Compound & Symmetry & Method & Theoretical band gap [eV] \\
\hline
NaBiCu₂O₄ & P4/nmm & r²SCAN & 0.6 \\